Calculated properties

We ran LDA on r2SCAN+rVV10 geometries on a free-standing (110) film of 2 cation layers cut from rutile (P42/mnm) GeO2 (bare) (remark: not checked against measurements) and found that its surface energy per unit area (mean of both faces) is 1.10 J/m2, its energy difference ΔE relative to the bulk tetragonal rutile (P42/mnm) phase is 612.4 meV per cation and its absolute electrostatic potential energy difference between the vacuum regions on either side of the slab is 0.00 eV.
We ran r2SCAN+rVV10 with HSE06 band edges + a hydrogenic model with r2SCAN's band mass on Te replacing As in cubic indium arsenide (space group #216) (dopant-favourable growth limit, (Δμ_Te, Δμ_As) = (-0.88, -0.72) eV with respect to the elements) (remark: not checked against measurements) and found that its E<sub>f</sub>(q = 0, E<sub>F</sub> = E<sub>VBM</sub>) is -0.05 eV.
We ran ωB97M-V//r2SCAN+rVV10 on the reaction N-H* + GaEt3 → N-GaEt2* + C2H6 (first ligand exchange) on β-Si3N4(0001) with 6.0 NH2 and 6.0 NH per nm² (1.50 nm² cell) (remark: r2SCAN+rVV10 missed its lab check on barriers) and found that its activation barrier from the adsorbed state is 1.57 eV, its transition-state energy relative to the separated reactants is 0.34 eV, its E<sub>b</sub>,rev referenced to the adsorbed products is 1.59 eV and its energetic span of the reaction path, desorption included (largest rise from any state to a later one) is 1.57 eV.
When the gas-phase dissociation InMe2(SH) → InMe(SH) + CH3 is calculated with B2GP-PLYP-D3(BJ)//ωB97X-D3(BJ) (remark: not checked against measurements), the dissociation energy at 0 K is 2.60 eV.
When the gas-phase reaction Ge2H6 → GeH3 + GeH3 is calculated with PBE0-D3(BJ), the Ge-Ge distance to the leaving ligand in the reactant is 2.407 Å, the total Mayer-Wiberg bond order to the leaving ligand is 1.00, the relaxed force constant of the cleaved bond, before cleavage is 157 N/m, the Σq_Bader over the atoms of the leaving ligand, reactant state is 0.00 e and the D<sub>e</sub> (frozen fragment geometries) is 299 kJ mol⁻¹.
We ran r2SCAN meta-GGA on Ir (space group Fm-3m) (in biaxial tension in (110), equal strains in the plane, free along its normal) (remark: past the first instability in r2SCAN) and found that its average in-plane true stress at 8% biaxial strain is 42.7 GPa, its average in-plane true stress at 10% biaxial strain is 47.3 GPa, its average in-plane true stress at 12% biaxial strain is 50.1 GPa, its average in-plane true stress at 14% biaxial strain is 51.0 GPa, its average in-plane true stress at 16% biaxial strain is 50.1 GPa and its average in-plane true stress at 18% biaxial strain is 48.1 GPa.
We ran rev-vdW-DF2 on r2SCAN+rVV10 geometries on the reaction Si-O + H2O → Si-OH + H-O of one molecule with one Si-O bond in amorphous SiO_x network with stoichiometry x = 1.5 (represented by Si<sub>44</sub>O<sub>66</sub>) (attack on Si bonded to 3 O and 1 Si, at one 1.65 Å bond chosen for a low-energy TS, the leaving O linking 2 Si at 121°) (remark: not checked against measurements; the glass is a bond-switching model) and found that its reactant complex energy with respect to the isolated molecule and the empty glass is -0.41 eV.
We ran PW6B95-D3(BJ)//ωB97X-D3(BJ) on the reactant complex of the gas-phase ligand exchange TiCpCl3 + AlH3 → TiHCpCl2 + AlH2Cl (2S+1 = 1) (remark: not checked against measurements) and found that its 298 K enthalpy referenced to the isolated reactants is -53.3 kJ mol⁻¹.
When an O atom (bonded to 1 In, 1 Ga and 2 Zn; 3.61 Å from the defect) at an O vacancy (charge 0; the missing O was bonded to 1 In and 3 Zn; nearest metals In at 1.6 Å, Zn at 1.8 Å, Zn at 2.2 Å, Zn at 2.6 Å and In at 3.2 Å) in amorphous InGaZnO<sub>4</sub> is calculated with r2SCAN meta-GGA (remark: not checked against measurements; a learned potential made the glass; with the core hole its sign may differ), the initial-state O 1s binding energy relative to the average for oxygen in the defect-free film is 0.09 eV and the ΔE<sub>B</sub>(O 1s, initial state) with respect to the same site in the defect-free cell is -0.03 eV.
When an O atom (bonded to 3 In; 2.82 Å from the defect) at an O vacancy (charge 0; the missing O was bonded to 3 In; nearest metals In at 1.5 Å, In at 2.0 Å, In at 2.3 Å, In at 3.4 Å and In at 3.6 Å) in amorphous In<sub>2</sub>O<sub>3</sub> is calculated with LAK on r2SCAN geometries (remark: such values missed their lab check; a learned potential made the glass; it may ionize in a larger cell), the NQCC C_Q for ¹⁷O is 4.07 MHz.
We ran r2SCAN meta-GGA on an In atom (bonded to 5 O; 3.66 Å from the defect) at interstitial H (charge -1; as a hydroxyl; nearest metals In at 2.4 Å, Zn at 2.5 Å, Zn at 2.6 Å, Zn at 2.8 Å and Zn at 2.9 Å) in a-InZnO (In:Zn = 1:3) (remark: such values missed their lab check, which had only other elements; a learned potential made the glass; it may ionize in a larger cell; metals trap two of the electrons, and in HSE06 such forms are almost never as stable as charge +1; includes a lasting rearrangement of the glass) and found that its ¹¹⁵In C_Q is 134 MHz and its electric field gradient asymmetry parameter is 0.89.
We ran r2SCAN-D4/SMD//B3LYP-D4 on the oxidative attack of HO<sub>2</sub>⁻ on the Si–Si bond of the Si(OH)<sub>2</sub>F–SiH<sub>3</sub> cluster model of Si in water (stepwise oxidation mechanism, 3 additional explicit waters, etchant concentration 1 mol/L) (remark: this method missed its lab check) and found that its activation free energy at 25 °C (largest rise from the reactants or any earlier minimum) is 26.4 kJ mol⁻¹ and its base-10 logarithm of the per-bond Eyring rate in s⁻¹ at 25 °C and an etchant concentration of 1 mol L⁻¹ is 8.2.
When a C dangling bond (backed by three Si) near the interface of Al2O3 on 4H-SiC(0001) (1.1 Å into the 4H-SiC from interface 2, the C face, (000-1), of 4H-SiC against Al2O3) is calculated with TASK (remark: one site in one model; one charge is only metastable; the same calculation in HSE06 failed its lab check), the E(+1/0) − E<sub>V</sub> in terms of the 4H-SiC valence band edge is -0.37 eV.
We ran DFT (PBEsol) on antisite disorder in CuAl (space group #12) (degree of long-range order η = 0.76, 1 for perfect order, 0 for a random alloy) and found that its shortest Al–Al distance is 2.49 Å, its shortest Al–Cu distance is 2.30 Å and its shortest Cu–Cu distance is 2.36 Å.
We ran r2SCAN+rVV10//rev-vdW-DF2 on Cl/TiSi(210) (adatom, Si-terminated surface, b < c < a) (remark: the same calculation in rev-vdW-DF2 missed its lab check) and found that its chemisorption or physisorption energy (negative if bound) is -3.76 eV and its ΔE<sub>form</sub> (ref. HCl(g) and H<sub>2</sub>(g)) is -1.49 eV.
When fluorine incorporated in place of oxygen in an amorphous oxide of In, Ga and Zn in the atomic ratio 1:1:2 (in place of an O atom that was bonded to Zn at 1.92 and 1.95 Å and In at 2.11 Å, Fermi level at the bottom of the conduction band, with 1/2 F<sub>2</sub> and 1/2 O<sub>2</sub> as references) is calculated with HSE06 (relaxed in HSE06) (remark: a learned potential made the glass; not checked against measurements; one site in one model; includes a lasting rearrangement of the glass), the defect formation energy E^f[X^q] for q = -1 is -0.42 eV.